Simulation summary

- tetragonal Pb2ZrSnO6 (lead zirconium tin oxide) [P4mm, #99]: SevenNet-l3i5 (machine-learned potential) volume 14.7 Å³ per atom
- monoclinic SiGe5 [P21, #4]: PET-MAD-S 1.6 (machine-learned potential) volume 20.4 Å³ per atom
- trigonal NbZr2O6 (niobium zirconium oxide) [P-3m1, #164]: PBE volume 10.9 Å³ per atom
- Ti2Co2NiSi4 [P3m1], +1.5% biaxial strain in the (11-20) plane: MACE-MPA-0 (machine-learned potential) volume 14.0 Å³ per atom